Simulation summary

Pb1 Rb2 S4 Th1 [P2/m, monoclinic]; DFT (PBEsol); electron effective mass m*: 0.82 m_e
PbMg2H6 [P4/mmm]; DFT (PBEsol); electron effective mass m*: 0.37 m_e
Ba5 O1 Sb2 Te1 [P4/mmm, tetragonal]; DFT (PBEsol); electron effective mass m*: 0.19 m_e
Sc2InYN4 [P2/m]; DFT (PBEsol); electron effective mass m*: 0.26 m_e
Cd2 Mg5 S7 [R3m, rhombohedral]; mTASK; electron effective mass m*: 0.36 m_e
Cd1 Mn2 O6 Sn1 [R3, rhombohedral]; DFT (r2SCAN); electron effective mass m*: 1.07 m_e
BaSr4N2Te2 [C2/m]; r2SCAN+D3(BJ); electron effective mass m*: 0.69 m_e
Ba1 Hf1 S3 [Cmmm, orthorhombic]; DFT (PBEsol) (remark: doubtful); electron effective mass m*: 0.27 m_e
As1 Cs4 P1 Zn1 [R3m, rhombohedral]; DFT (PBEsol); electron effective mass m*: 0.28 m_e
Br1 Cl5 Rb1 Sc1 Zn1 [P1, triclinic]; DFT (PBEsol) (remark: doubtful); electron effective mass m*: 1.58 m_e
Se3 Si1 Zn1 [R-3, rhombohedral]; rev-vdW-DF2; electron effective mass m*: 0.08 m_e
Cd1 Mg1 S3 Se1 Zn2 [Cm, monoclinic]; DFT (LDA); electron effective mass m*: 0.16 m_e
F4 Ga1 Li1 [Cmmm, orthorhombic]; PBEsol+SOC; electron effective mass m*: 0.62 m_e
Al1 Ga1 N1 P1 [Cc, monoclinic]; hybrid DFT (HSE06) (remark: doubtful); electron effective mass m*: 0.33 m_e
Ga1 In1 S2 [R3m, rhombohedral]; DFT (PBEsol) (remark: doubtful); electron effective mass m*: 0.37 m_e
O4 Si1 Ti1 [I-4, tetragonal]; DFT (r2SCAN) (remark: doubtful); electron effective mass m*: 3.88 m_e
Ga1 La1 Se2 [P2₁, monoclinic]; hybrid DFT (HSE06); electron effective mass m*: 0.35 m_e
Na1 Rh1 Te2 [R-3m, rhombohedral]; DFT (PBEsol) (remark: doubtful: the gap is so narrow that the bands may be inverted); electron effective mass m*: 0.18 m_e
In2 S2 Se1 [Immm, orthorhombic]; DFT (r2SCAN); electron effective mass m*: 0.78 m_e
Cd2HgSeTeS [C2]; PBEsol+D3(BJ); electron effective mass m*: 0.04 m_e
K2 Li4 P1 Sb1 [Pmm2, orthorhombic]; mBJ; electron effective mass m*: 0.39 m_e
Br3 F1 H2 Sc2 [P3m1, trigonal]; r2SCAN+D3(BJ); electron effective mass m*: 3.19 m_e
Cd1 Cs1 P1 [P-6m2, hexagonal]; PBEsol+D3(BJ); electron effective mass m*: 0.07 m_e
Sr3CaSO3 [Amm2]; AM05 (remark: doubtful); electron effective mass m*: 0.47 m_e